Simulation summary

SiF₄(ads) on Ir(111) by rev-vdW-DF2 (remark: this method missed its lab check) => adsorption energy (negative if bound) -0.22 eV, formation energy (against HF(g), SiH4(g) and H2(g)) -5.37 eV
amorphous Ga₂O₃, O atom (neighbours Ga at 1.86 Å (which has 4 O), Ga at 2.01 Å (4 O), Ga at 2.05 Å (5 O), Ga at 2.29 Å (4 O); 2.35 Å from the defect) at an O vacancy holding one H (charge 0; as H on metal; the missing O was bonded to 3 Ga; nearest metals Ga at 1.7 Å, Ga at 1.9 Å, Ga at 2.1 Å, Ga at 2.8 Å and Ga at 3.1 Å) by LAK on r2SCAN geometries (remark: a learned potential made the glass; this form is never the stable one in HSE06) => net s spin on the atom (in its PAW sphere) 0.022 electrons, net p spin on the atom (in its PAW sphere) 0.081 electrons
amorphous In-Ga-Zn oxide (In:Ga:Zn = 2:1:2), O atom (bonded to 1 In, 1 Ga and 2 Zn; 2.56 Å from the defect) at an O vacancy (charge +2; the missing O was bonded to 2 In, 1 Ga and 1 Zn; nearest metals Ga at 2.1 Å, Zn at 2.4 Å, In at 2.4 Å, In at 2.6 Å and Ga at 3.2 Å) by HSE06 on r2SCAN geometries (remark: such values missed their lab check; a learned potential made the glass) => quadrupole coupling C_Q of ¹⁷O 1.50 MHz
fully strained In₀.₅Ga₀.₅P on (001) GaAs, As atom (bonded to 4 Ga at 2.45 to 2.46 Å; 2.1 Å into the GaAs from the interface) in a stack by r2SCAN ΔSCF on HSE06 geometries (remark: atoms' shifts narrowly missed their lab check; one small model of the interface; the alloy is an ordered stand-in) => core-level As 3d binding-energy shift (relative to the mean line inside the GaAs) 0.00 eV
cleavage of the Ge–O bond by HF in water for the Ge(OH)F₂-OGe(OH)₃ cluster model of GeO₂, 3 additional explicit H₂O, etchant at 1 mol L⁻¹, alternative pathway (associative) rather than the lowest found by PBE0-D3(BJ)/SMD//B3LYP-D4 (remark: this method missed its lab check) => Gibbs energy barrier at 25 °C (largest rise from the reactants or any minimum reached first) 37.3 kJ/mol
one added water molecule (whole or as two hydroxyls) in amorphous In-Ga oxide (In:Ga = 1:2), charge 0, as two hydroxyls, with O bonded to Ga at 1.92 Å, Ga at 2.12 Å, In at 2.48 Å, and O bonded to Ga at 1.98 Å, Ga at 1.98 Å by DFT (r2SCAN) (remark: a learned potential made the glass) => highest harmonic wavenumber of the defect's atoms, with the host held 3732 cm-1, mean Bader charge of that O -1.29 e
uncovered (111) face of CoSi₂ with a terminal silicon–cobalt–silicon trilayer, O atom (bonded to H and C) of intact adsorbed acetic acid, at a coverage of 0.91/nm² by RPBE ΔSCF on r2SCAN+rVV10 geometries (remark: its lab check passed, but had no case like this; at best metastable, as a reacted form is lower) => core-level O 1s binding energy (from the Fermi level, calibrated to one measured line) 533.32 eV
RuAl in Pm3̄m, No. 221, Si diffusion by exchange with a vacancy, substitutional on the Al site, paired with V_Al by DFT (r2SCAN) (remark: not checked against measurements; a structure wasn't relaxed in its final electronic state; an upper bound; activation energies built on it missed their lab check) => migration barrier (in all three dimensions) 3.27 eV, top of the highest hop in which the guest moves (above the lowest guest-vacancy pair) 2.86 eV
the gas-phase dissociation InH(OiPr) → In(OiPr) + H by PBE0-D3(BJ)//ωB97X-D3(BJ) (remark: not checked against measurements) => bond dissociation energy at 0 K 0.88 eV
gas-phase HfF₃(OH) fragmenting into HfF₂(OH) and atomic fluorine by ωB97M-V//ωB97X-D3(BJ) (remark: not checked against measurements) => bond dissociation energy at 0 K 6.95 eV
amorphous SiN:H network in which H makes up 20% of the atoms (Si₄₄N₆₂H₂₆ cell), one N2 molecule, at the limiting constriction of one model cell, a ring with 7 Si and 7 N, centered 1.82 Å from the closest atom of the gas-free glass, tightest contact N–H at 2.21 Å by PBE0-D3(BJ) on r2SCAN+rVV10 geometries (remark: not checked against measurements; the glass is a bond-switching model; for the intact gas, which may also react with the glass) => barrier to permeation (highest point of the easiest path through the glass, relative to the free gas) 2.83 eV, barrier to diffusion (highest point of the easiest path through the glass, relative to the lowest site) 2.46 eV
clean (111) surface of copper, H2 adsorbed on a full inhibitor layer of pivalic acid (bound by tBuCOOH → C5H9O2* + ½ H2; 3.4 per nm²), A = 1.48 nm² per cell by r2SCAN+rVV10 => shortest distance from the molecule's H to the surface's Cu 1.90 Å, elongation of the molecule's most stretched H-H bond on adsorption 4 %, net Bader charge of the adsorbed molecule 0.05 e
BeSe in F4̄3m, No. 216, shifted antiphase boundary (APB) on the (110) plane, after shear displacement parallel to the boundary plane, starting from the ideal structure by HSE06 on r2SCAN geometries (remark: not checked against measurements) => fault energy 641 mJ/m²
reaction Ni(dmap)* + H* → Ni* + Hdmap* on Ni(111), Hdmap: 1-dimethylamino-2-propanol, dmap: 1-dimethylamino-2-propoxide by RPBE//rev-vdW-DF2 (remark: this method puts whole depositions too far uphill) => reaction energy (each species adsorbed separately) 1.21 eV
gas-phase dissociation AlHMe2 → AlHMe + CH3 by r2SCAN-D4//ωB97X-D3(BJ) (remark: not checked against measurements) => bond dissociation energy at 0 K 3.25 eV
Cl-terminated Ge(001)-(2×1) except at the reaction site, reaction SiH3CH3(g) → SiH2CH3* + H* (dissociative adsorption) at the two atoms of one dimer (bare Ge and bare Ge), A = 2.56 nm² per surface cell by transition-state theory on r2SCAN+rVV10 (remark: this method missed its lab check on barriers) => log10 of the rate of crossing the barrier in s⁻¹ (from the gas at 1 Torr, per free site, 300 °C) 2.8, log10 of the rate of crossing the barrier in s⁻¹ (from the gas at 1 Torr, per free site, 400 °C) 2.7, log10 of the rate of crossing the barrier in s⁻¹ (from the gas at 1 Torr, per free site, 500 °C) 2.6, log10 of the rate constant of crossing the barrier in s⁻¹ (from the adsorbed state, 300 °C) 6.2, log10 of the rate constant of crossing the barrier in s⁻¹ (from the adsorbed state, 400 °C) 7.2, log10 of the rate constant of crossing the barrier in s⁻¹ (from the adsorbed state, 500 °C) 7.9
the gas-phase dissociative electron attachment e⁻ + PMe2Ph → PMe2 + Ph⁻ by ωB97M-V//ωB97X-D3(BJ) (remark: not checked against measurements) => thermochemical threshold energy at 0 K 2.49 eV
polar orthorhombic ZrO₂ (space group 29) with cation-site Cr at 18.8% and compensating O vacancies on 4.69% of the O sublattice, zero pressure, one Zr₂₆Cr₆O₆₁ SQS by hybrid DFT (HSE06) (remark: not checked against measurements; the polar phase is strongly distorted) => lattice constant a 5.216 Å, lattice constant b 5.032 Å, lattice constant c 5.064 Å
wurtzite AlN in P63mc, Si migration by the vacancy mechanism, path: the lowest for long-range travel within one plane, on Al's site, paired with a vacancy of Al, charge -2 by DFT-PBEsol (remark: a rival form or path lies close; not checked against measurements) => lowest principal value of the saddle's elastic dipole less the ground state's orientation average (positive if it expands the crystal) -13.6 eV, middle principal value of the saddle's elastic dipole less the ground state's orientation average (positive if it expands the crystal) -6.8 eV, highest principal value of the saddle's elastic dipole less the ground state's orientation average (positive if it expands the crystal) 3.3 eV
(0001) face of beta-Si₃N₄ carrying 6.0 NH₂ sites and 6.0 NH sites per nm², band of the skeletal bend at CH bonded to two C and Hf (the lower in wavenumber of 2 such; 2 modes per cell) at the reacting site after the step N-H* + HfCp(NMe2)3 → N-Hf(C5H5)(NMe2)2* + HNMe2, in-plane cell area of 1.5 nm² by DFT-PBEsol (remark: not checked against measurements; the product may have lower forms; rough, from few k-points) => infrared intensity (per cell, summed over both in-plane directions) 3.0 km/mol
wurtzite CdSe in P6₃mc, No. 186, N interstitial (Nᵢ) by DD-RSH-CAM (remark: a lower state may be missing; this method missed its lab check on levels) => zero phonon line (hole capture at charge 0) 1.22 eV, relaxation energy (hole capture at charge 0) 0.64 eV, mean phonon energy (hole capture at charge 0) 46 meV, classical barrier to nonradiative capture (hole capture at charge 0) 0.13 eV, emission peak if radiative (hole capture at charge 0) 0.58 eV, emission width at 300 K (hole capture at charge 0) 0.48 eV
gas-phase proton-transfer reaction Al(CH₃)₂Cl + HI → Al(CH₃)ClI + CH₄ by transition-state theory with Eckart tunneling on CCSD(T)//ωB97X-D3(BJ) (remark: the same calculation in ωB97M-V missed its lab check on rates; its basis overbinds saddles with such heavy atoms, so the barrier is probably too low) => log10 of the rate constant in cm³ molecule⁻¹ s⁻¹ (100 °C, high-pressure limit) -16.1, log10 of the rate constant in cm³ molecule⁻¹ s⁻¹ (200 °C, high-pressure limit) -15.5, log10 of the rate constant in cm³ molecule⁻¹ s⁻¹ (300 °C, high-pressure limit) -15.1, log10 of the rate constant in cm³ molecule⁻¹ s⁻¹ (400 °C, high-pressure limit) -14.7
one Zn atom on free-standing monolayer 1H-MoS2 with a vacancy of one Mo and three of its S neighbours (cut from the upper face), where it lands from above by r2SCAN+rVV10 (remark: this method missed its lab check) => height above the sheet's mid-plane 0.01 Å
Be and Sn co-doped wurtzite GaN (16.7% and 16.7% of cation sites, respectively), zero pressure, one Ga₃₂Be₈Sn₈N₄₈ SQS by r2SCAN+rVV10 => effective coordination number of Ga 4.0, mean bond length of Ga 1.947 Å, effective coordination number of Be 3.9, mean bond length of Be 1.816 Å, effective coordination number of Sn 4.0, mean bond length of Sn 2.045 Å
a-Al₂O₃ slab with 7.2 surface OH per nm², inhibitor layer of HCOOH (bound by HCOOH + OH* → CHO2* + H2O), A = 1.11 nm² per cell by HSE06-D3(BJ)//r2SCAN+rVV10 (remark: r2SCAN+rVV10 missed its lab check on layers' densities and losses; one patch of a glass that a learned potential made; sensitive to the site; the slab has a lower form) => saturation coverage (until sites run out or further molecules gain over 0.8 eV less than the first) 4.5 molecules per nm²
gas-phase dissociative electron attachment e⁻ + FeCpH(CO)2 → FeH(CO)2⁻ + Cp by r2SCAN-D4//ωB97X-D3(BJ) (remark: not checked against measurements; the double hybrid and the other functionals disagree) => thermochemical threshold energy at 0 K 2.43 eV
Co(0001) with an adatom, reaction Co* + 2 HCl(g) + 2 CO(g) → CoCl2(CO)2(g) + H2(g) at the added Co atom (originally bonded to 3 Co), 1.31 nm² cell by r2SCAN+rVV10 (remark: not checked against measurements; another spin state is close in energy) => overall reaction energy per atom removed -1.90 eV
a-SiO₂ slab with 4.1 surface OH per nm², reaction O-H* + HfCp(NMe2)3 → O-Hf(C5H5)(NMe2)2* + HNMe2 (HfCp(NMe2)3 = (cyclopentadienyl)tris(dimethylamido)hafnium) at a full inhibitor layer of (dimethylamino)trimethylsilane (bound by SiMe3(NMe2) + H* → SiC3H9* + C2H7N; 2.8 per nm²), less one molecule per cell,, surface cell area 1.45 nm², p = 10 Pa by transition-state theory on HSE06-D3(BJ)//r2SCAN+rVV10 (remark: not checked against measurements; one patch of a glass that a learned potential made; the slab has a lower form; with estimated vibrations) => Arrhenius activation energy of the reaction from the adsorbed state (250 °C) 0.20 eV, log10 of the rate constant of the reaction from the adsorbed state in s⁻¹ (250 °C) 9.5, log10 of the reverse rate constant in s⁻¹ (250 °C) 11.2, log10 of the reaction probability per collision (250 °C) -2.7
Si(100)-(2×1):H,OH with one of each on every dimer and all OH along the same edge of the row, Si atom (in Cl2HSi; bonded to H and 2 Cl, and to O of the surface) of reacted SiHCl3 (split into Cl2H2OSi (with OH from the slab, with no bond to the surface) and Cl (on Si)), at a coverage of 0.85/nm² by PBEsol ΔSCF on r2SCAN+rVV10 geometries (remark: not checked against measurements; other products may be lower) => core-level Si 2p3/2 binding-energy shift (relative to Si bonded to H and 3 Cl in gaseous SiHCl3) -2.20 eV
reaction CoCl* + H* → Co* + HCl* on Co/Si-terminated CoSi(100) by rev-vdW-DF2 (remark: the saddle is mainly another motion than the bond's breaking) => Co-Cl distance in the transition state (breaking bond) 4.21 Å, Cl-H distance in the transition state (forming bond) 1.34 Å, magnitude of the transition state's imaginary frequency (rigid slab) 324 cm-1, net Bader charge on the adsorbate in the transition state -0.29 e, zero-point correction to the forward barrier -0.04 eV
N on O's site in a stack of amorphous SiO₂ between TiN(001) electrodes with 1.7 more O per nm², 1.9 Å from the outermost electrode layer at interface 1, site with 2 Si + 1 Ti nearest neighbours, areal density 8.6×10¹³ cm⁻² by DFT (r2SCAN) (remark: one site in one model; not checked against measurements) => formation energy at the electrode's Fermi level (against N2 molecules and O2 molecules) 2.90 eV
rutile SnO2 in P42/mnm, interstitial Au by r2SCAN with HSE06 band edges (remark: a lower state may be missing; a further charge may be stable) => lowest stable charge 0.00 e